DFT results

TlOs(SO4)2 (space group C2/m) / r²SCAN / electric field gradient V_zz at Os -27.7 ×10²¹ V/m² / quadrupole asymmetry parameter for osmium 0.86 / Os quadrupolar coupling magnitude 577 MHz / frequency of the uppermost Os NQR line 322 MHz
ZrRhPtAu (space group Pmmm) / r²SCAN / electric field gradient V_zz at Pt 11.7 ×10²¹ V/m² / quadrupole asymmetry parameter for platinum 0.86 / electric field gradient V_zz at Au -7.84 ×10²¹ V/m² / quadrupole asymmetry parameter for gold 0.34 / Au quadrupolar coupling magnitude 104 MHz / frequency of the uppermost Au NQR line 52.8 MHz
orthorhombic IrRuCo (space group Cmcm) / r²SCAN / electric field gradient V_zz at Ir 2.58 ×10²¹ V/m² / quadrupole asymmetry parameter for iridium 0.26 / Ir quadrupolar coupling magnitude 51.0 MHz / frequency of the uppermost Ir NQR line 25.8 MHz
Mg2AuSn (space group P4/mmm) / r²SCAN / electric field gradient V_zz at Au 9.68 ×10²¹ V/m² / quadrupole asymmetry parameter for gold 0.00